Calculated properties

Formula; Space group; System; Method; Calculated band gap [eV]
cubic chromium monocarbide; Fm-3m; (110)-plane biaxial strain: +1.6%; HSE06 hybrid DFT; 0.0
In3AlAsSb3; P3m1; on the lattice of Ga3AlAsSb3; HSE12s; 0.4